First-principles data

With r2SCAN, we obtain for Mg3Ga2Se6 in R3 a volume of 26.5 Å³ per atom.

With r²SCAN+rVV10 with HSE06 band edges, we obtain for Pbcn CaB2O4(001) on P-4m2 AlInAs2(100) [zincblende (110)] a valence offset (film less substrate) of -3.07 eV and a conduction offset (film less substrate) of 2.76 eV.